- Cu2RhSe4 (space group P2/m, no. 10): DFT-r2SCAN a 5.993 Å, unit cell dimension b 3.836 Å, unit cell dimension c 6.375 Å, density 6.758 g/cm3, ⟨dNN⟩ 2.386 Å, conventional-cell β 113.8 deg
- ordered Hf0.5Zr0.5S1.5Te0.5 (space group Pm, no. 6), two-dimensional crystal, 1-layer-thick film: r2SCAN+D3(BJ) cleaving energy 0.29 J/m^2
- Mg2Pd4Sn3, (001) thin film, ~9 Å thick ({0001} of the parent hexagonal lattice): MVS work function φ 4.82 eV
- SrRu2GeAs (space group I4mm, no. 107): DFT-r2SCAN DOS near EF (about ±0.4 eV) 0.469 states/eV per atom
- delafossite AgInO2 (space group R-3m, no. 166), selenium incorporated on the indium sublattice, 1-in-7 replacement: DFT-HSE06 theoretical largest spacing between adjacent energy levels near the Fermi level 1.802 eV, theoretical HOMO-LUMO gap 0.000 eV; vs measured: undoped AgInO2 (α, delafossite, R-3m): band gap 1.92 eV
- In3Ga3P2SbAs3 (space group P1, no. 1): GW (G0W0@r2SCAN) theoretical band gap Eg 0.79 eV
- Ba3Cu2Fe2O5Se2 (space group I4/mmm, no. 139), neutral iron antisite on the copper site, 28-site supercell: DFT-PBEsol (remark: not the ground state) average outward displacement of the defect's nearest neighbors -0.025 Å, largest displacement magnitude among host-lattice atoms 0.052 Å
- AlOCl (space group Pca21), sheet, 1 layer: r2SCAN+D3(BJ) electron affinity 3.39 eV
- BeH2 (space group I-42d, no. 122), (1 1 0) facet, 8.3 Å thick layer: DFT-PBEsol electron affinity 3.87 eV
- K2PbZrSe4 (space group P2/m): DFT-HSE06 theoretical largest spacing between adjacent energy levels near the Fermi level 1.008 eV, theoretical HOMO-LUMO gap 1.008 eV
- Mn2AlO6, (10-10) thin film, thickness ≈ 8 Å, indices referred to the ordered cell, Cr substituted for the outermost Mn: DFT (LDA) maximum local spin moment 2.269 Bohr magnetons
- AuSnBi (space group P3m1, no. 156): DFT-PBEsol DOS near EF (about ±0.2 eV) 0.474 states/eV per atom, mean Fermi velocity ⟨vF⟩ 10.67 10⁵ m/s
- SrPd2P4 (space group I4/mmm, no. 139), (1 0 0) facet, 13.8 Å thick layer: DFT (LDA) (remark: doubtful) work function φ 4.52 eV
- ScTi2Ga4 (space group I4/mmm, no. 139), neutral gallium vacancy, 28-site supercell: DFT-HSE06 DOS near EF (about ±0.4 eV) 0.562 states/eV per atom
- epsilon-Fe5Al8: HISS DOS near EF (about ±0.4 eV) 0.253 states/eV per atom, spin polarisation of the electronic states near the Fermi level 4.74 %, maximum local spin moment 2.892 Bohr magnetons
- Ca2PtAu (space group Amm2, no. 38), (0 1 0) facet, 5.8 Å thick layer: r2SCAN+SOC DOS near EF (about ±0.2 eV) 0.361 states/eV per atom
- ordered Hg0.25Zn0.75O (space group Pmn2_1, no. 31), bismuth incorporated on the mercury sublattice, 1-in-4 replacement: DFT-PBEsol theoretical largest spacing between adjacent energy levels near the Fermi level 0.685 eV, theoretical HOMO-LUMO gap 0.000 eV
- ordered Ba2Zn0.5Cd0.5AsSb (space group Cm, no. 8): DFT-PBEsol average distance from Cd to its 4 nearest neighbors 2.887 Å, average distance from Zn to its 4 nearest neighbors 2.793 Å
- Ag2CuSnSe4 (space group I-4, no. 82), neutral copper antisite on the tin site, relative to the pure elements, supercell of 32 atoms: DFT-PBEsol defect formation enthalpy ΔHf 1.66 eV
- CrIrGa2 (space group Fm-3m), Al substituting for Ga, 1 in 16: r2SCAN+rVV10 (remark: doubtful: it includes the strain energy of another functional's geometry) substitution energy E_sub -0.61 eV
- ZrTiN (space group C2/m), (001) surface, 14.8 Å film: vdW-DF-C09 work function φ 3.19 eV
- Sc2MnGe2 (space group P4/mbm, no. 127), copper incorporated on the manganese sublattice, 1-in-6 replacement: DFT-r2SCAN (remark: not the ground state) substitution energy E_sub 0.34 eV
- ordered Cd0.25Hg0.25Zn0.5Te (space group Cm, no. 8), gallium incorporated on the mercury sublattice, 1-in-4 replacement: DFT-HSE06 theoretical largest spacing between adjacent energy levels near the Fermi level 0.755 eV, theoretical HOMO-LUMO gap 0.000 eV
- LaH2I (space group R-3m, no. 166), two-dimensional crystal, 1-layer-thick film: r2SCAN+D3(BJ) electron effective mass m* 1.38 m₀